{"formula": "YAgZnIn", "sg": "F-43m", "xc": "r²SCAN", "E_form [eV per atom]": -0.39}
{"formula": "Ir6MgSc5", "sg": "Immm", "xc": "r²SCAN", "E_form [eV per atom]": -1.02}
{"formula": "Pb2Pd(SeO3)2Cl2", "sg": "P21/c", "xc": "r²SCAN", "E_form [eV per atom]": -1.04}
{"formula": "Sc6NbIn5", "sg": "Cmmm", "xc": "r²SCAN", "E_form [eV per atom]": -0.46}